Computed values

aqueous [Y(C5H7O2)(OH)(H2O)5]⁺, square antiprismatic, singlet, ligand bound by 2 carbonyl O; ligand, in any protonation state: acetylacetonate | B3LYP-D4/C-PCM with no outer waters | shortest bond length from Y to the ligand's carbonyl O 2.303 Å | longest bond length from Y to the ligand's carbonyl O 2.334 Å | r(Y-OH) 2.201 angstrom | minimum Y–O(H2O) bond distance 2.443 angstrom | maximum Y–O(water) bond length 2.500 angstrom